First-principles data

bixbyite diindium trioxide, vacancy on the In sublattice next to In-site Sn (V_In–Sn_In), charge -1, spin 1/2, on the In site with 6 O at a mean 2.18 Å and the In site with 6 O at a mean 2.19 Å, about C1 symmetry, nucleus: In with 6 O at 2.12 to 2.23 Å, 4.7 Å from the atom with the most spin / r2SCAN on HSE06 geometries (remark: this charge is never the stable one; the sign means little, as η is near 1) / ¹¹⁵In nuclear quadrupole coupling constant: -107 MHz